Compound  Space group  System  Theory  Remark  Result
trigonal Mo<sub>3</sub>W<sub>4</sub>N<sub>7</sub>  P3m1  -  PBE  -  DOS within ~0.4 eV of E<sub>F</sub> 0.550 states/eV per atom
tetragonal Al<sub>2</sub>In<sub>3</sub>P<sub>5</sub>  I-4m2  (001) in-plane biaxial strain of +1%  PET-OMat-S (machine-learned potential)  -  E<sub>strain</sub> 1.432 meV atom⁻¹; average in-plane stress (tensile positive) 0.936 GPa
WReO6  P21/m  on the lattice of WMoO6  rev-vdW-DF2  -  DOS within ~0.4 eV of E<sub>F</sub> 0.219 states/eV per atom
tetragonal VPtNaF<sub>6</sub>  P4<sub>2</sub>nm  -  r2SCAN  -  magnetic moment per atom 0.22 μB per atom
LiNbO3-type FeTiO<sub>3</sub>  -  -  PW91  -  magnetic moment per atom 0.80 μB per atom
Ta3Nb3As2P4  Cm  -  PET-OMAD-S (machine-learned potential)  -  cell volume per atom 16.0 A^3/atom
orthorhombic HfZrSr<sub>2</sub>O<sub>6</sub>  Amm2  -  MACE-MPA-0 (machine-learned potential)  -  minimum optical phonon frequency ω<sub>min</sub> at the Γ point (imaginary modes negative) 18.71 1/cm
cubic Al<sub>5</sub>AgS<sub>8</sub>  F-43m  at 12 GPa  HSE06  -  calculated E<sub>gap</sub> 2.53 eV
HgGeSe2  Pmn21  +1.2% biaxial strain in the (001) plane  SCAN  doubtful: it relaxed to a cell whose proportions differ from the given one's by over 8%  E<sub>strain</sub> 0.936 meV atom⁻¹; average in-plane stress (tensile positive) 0.512 GPa
wolframite-type MgWO4  P2/c  +1.6% biaxial strain in the (100) plane, other dimensions held  PBEsol  doubtful  orientationally averaged effective hole mass (harmonic average) 2.558 m_0
monoclinic SnGe<sub>2</sub>SiO<sub>8</sub>  Pm  ε_[010] = -4.5%, uniaxial  PBEsol  -  lattice parameter a 4.503 Å; b 2.791 Å; unit cell dimension c 9.107 Å; crystallographic density D<sub>x</sub> 6.094 g/cm³; ⟨d<sub>NN</sub>⟩ 1.851 Å; d<sub>min</sub>(Si–first shell) 1.797 Å
rhombohedral Mn<sub>3</sub>Te<sub>4</sub>  R-3m  lattice fixed to that of Pt<sub>3</sub>Te<sub>4</sub>  rev-vdW-DF2  -  ⟨d<sub>NN</sub>⟩ 2.626 Å; avg. NN distance at the Mn site (6 neighbors) 2.608 Å